1. Zn5MgS2Te4 [Cm]: PET-OMat-S+D3(BJ) (machine-learned potential) speed of sound (shear waves, polycrystal) 2.159 km s⁻¹, elastic-constant Debye temperature T_D 243.9 K
2. Al5CuNbTi [P4/mmm]: r2SCAN+rVV10 ΔH_f -0.3 eV atom⁻¹